Simulation summary

Crystal & Space group & System & Functional & Principal ¹⁴N hyperfine value (smallest in size) [MHz] & Principal ¹⁴N hyperfine value (middle in size) [MHz] & Principal ¹⁴N hyperfine value (largest in size) [MHz] & Core-polarization part of the isotropic ¹⁴N hyperfine coupling [MHz] \\
\hline
w-AlN & - & V$_\text{N}$-Sc$_\text{Al}$ pair, charge -1, spin 1, about Cs symmetry, nucleus: N with 4 Al at 1.87 to 1.93 Å, 3.56 Å from the atom with the most spin, mean of 4 alike & DFT-HSE06 & 10.1 & 10.2 & 13.7 & -0.94 \\
cubic BN & F$\bar{4}$3m & V$_\text{B}$-S$_\text{N}$ pair, charge -1, spin 1/2, about C3v symmetry, nucleus: N with 4 B at 1.55 to 1.60 Å, 4.81 Å from the atom with the most spin, mean of 3 alike & DFT-HSE06 & 2.60 & 2.62 & 5.00 & -0.67 \\